Q: What does HSE06 give for NaCaAs (F-43m)?
A: The enthalpy of formation is -0.97 eV/atom.

Q: What does r2SCAN give for TiWMn₄ (P3̄m1, no. 164) (remark: doubtful: a missing or small moment may come from starting with too little spin, or none)?
A: The enthalpy of formation is 0.11 eV/atom.

Task: estimate the PET-OMat-S (machine-learned potential) result for La₂Mn₂CSi₂ (C2/m, no. 12).
Answer: enthalpy of formation -0.57 eV/atom

Task: estimate the HSE06+D3(BJ) result for NbVS₄ (C2/m, no. 12).
Answer: enthalpy of formation -1.22 eV/atom

Task: estimate the PBEsol result for ZrNi₂Ge₃ (I4/mmm, no. 139).
Answer: enthalpy of formation -0.56 eV/atom

Q: What does HSE06 give for Tl₂TaSBr₅ (I4mm, no. 107)?
A: The enthalpy of formation is -1.03 eV/atom.

Task: estimate the LDA result for Ti₂MnF₉ (P3̄m1, no. 164).
Answer: enthalpy of formation -3.30 eV/atom

Q: What does PBEsol give for CsCl-type VRu?
A: The enthalpy of formation is -0.22 eV/atom.